compound, theory, remark, result
cyclo[C(CC)CCCHCHCH](ads) → CCHCHCHC(C)CC(ads) on Mo(321), harmonic transition-state theory on rev-vdW-DF2, this method missed its lab check on barriers, log10 of the forward rate constant in s⁻¹ (200 °C) 4.9; log10 of the forward rate constant in s⁻¹ (300 °C) 6.4; log10 of the forward rate constant in s⁻¹ (400 °C) 7.5; log10 of the backward rate constant in s⁻¹ (300 °C) 6.9
the reaction CH2NCH2* → CH2N* + CH2* on N/Ti-terminated TiN(100), harmonic transition-state theory on RPBE//rev-vdW-DF2, -, "log10 of the forward rate constant in s⁻¹ (200 °C) -3.4; log10 of the forward rate constant in s⁻¹ (300 °C) -0.3; log10 of the forward rate constant in s⁻¹ (400 °C) 1.9; log10 of the backward rate constant in s⁻¹ (300 °C, per site at unit coverages) 7.0"